First-principles data

We ran r²SCAN+U on Fe₅O₇ (iron oxide) in Cm, monoclinic and found that its cell volume per atom is 10 Å³/atom. We ran r²SCAN on LiY in C2/m and found that its cell volume per atom is 27 Å³/atom.